Computed values

* clean (110) surface of InP, surface In atom (bonded to 3 P, and to O of the adsorbate; 2.6 Å below the adsorbate-free surface's top heavy atom) beside reacted RuO4 (split into O3Ru (on In and P) and O (on In and P)), surface concentration Γ = 0.68 nm⁻²: r²SCAN on r²SCAN+rVV10 geometries (remark: other products may be lower) atoms-in-molecules (AIM) charge on In in the ground state 1.06 e, final-state Bader charge of In, including the core-hole charge 1.23 e